DFT results

According to r2SCAN+rVV10, the reaction C4H10O3P* + H2 → BuPO3H2 + H* at a full inhibitor layer of butylphosphonic acid (bound by BuPO3H2 + OH* → PC4H10O3* + H2O; 4.5 per nm²) on hydroxylated m-ZrO2(-111) slab carrying 4.5 bridging OH per nm² (surface cell area 1.33 nm²) (remark: this method missed its lab check on layers' densities and losses; an unconfirmed saddle; the reference surface relaxed to a lower form; the saddle may be that of another motion) has an activation barrier relative to the adsorbed state of 2.80 eV and a transition-state energy relative to the separated reactants of 2.74 eV.
At the r2SCAN+rVV10 level, the etch step PF3(g) → F (on 3 Sr and 1 Ti) + PF2 (on 1 O and 2 Sr) (PF3 breaking its P-F bond) on (001)-oriented tetragonal SrTiO3 with a clean SrO-terminated surface (1.21 nm² supercell) (remark: not checked against measurements; the path starts from an adduct; the saddle covers only a later part of the step; the saddle may be that of another motion) shows an ETS − EIS of 0.10 eV, a transition-state energy relative to the separated reactants of -2.77 eV and an overall energy barrier (largest energy rise from any state to any later state) of 0.10 eV.